We ran r2SCAN+rVV10 on ZnGa₄As₄S in R3m and found that its crystal density is 5.11 g/cm^3, its formation energy ΔE_cp relative to the most competing phases is 24 meV per atom and its cohesive energy (E_coh) is 3.44 eV/atom.
When V₅GaC₂ in Cmcm (treated as non-magnetic) is calculated with r2SCAN+rVV10, the crystal density is 6.28 g/cm^3, the cohesive energy (E_coh) is 5.88 eV/atom and the density of states at the Fermi level is 0.433 per eV per atom.
Experiment gives HgCr2O4 (Fd-3m) a density of 7540 kg/m³ (cubic F). When HgCr₂O₄ in Fd3̄m is calculated with DFT (r2SCAN), the crystal density is 7.47 g/cm^3, the formation energy ΔE_cp relative to the most competing phases is 46 meV per atom and the cohesive energy (E_coh) is 4.52 eV/atom.
When BaAu3Ga4 in P4/mmm is calculated with DFT (r2SCAN), the crystal density is 9.70 g/cm^3, the formation energy ΔE_cp relative to the most competing phases is -4 meV per atom, the cohesive energy (E_coh) is 3.44 eV/atom and the density of states at the Fermi level is 0.37 per eV per atom.
When Zr₂FeGe₂ in C2/m is calculated with DFT (r2SCAN), the crystal density is 7.37 g/cm^3, the formation energy ΔE_cp relative to the most competing phases is 37 meV per atom, the cohesive energy (E_coh) is 5.44 eV/atom and the density of states at the Fermi level is 0.41 per eV per atom.
We ran DFT (r2SCAN) on CuFeIrS₄ in Imma and found that its crystal density is 6.33 g/cm^3, its formation energy ΔE_cp relative to the most competing phases is 57 meV per atom, its cohesive energy (E_coh) is 4.40 eV/atom and its density of states at the Fermi level is 0.19 per eV per atom.
When Gd₃AlO in P4/mbm is calculated with DFT (r2SCAN), the crystal density is 7.71 g/cm^3, the formation energy ΔE_cp relative to the most competing phases is 22 meV per atom, the cohesive energy (E_coh) is 5.12 eV/atom and the density of states at the Fermi level is 0.37 per eV per atom.
When RhAl (Pm-3m) is measured, the density is 8.1 g/cm³ (X-ray). When B2 RhAl is calculated with DFT (r2SCAN), the crystal density is 8.17 g/cm^3, the formation energy ΔE_cp relative to the most competing phases is -177 meV per atom, the cohesive energy (E_coh) is 5.68 eV/atom and the density of states at the Fermi level is 0.22 per eV per atom.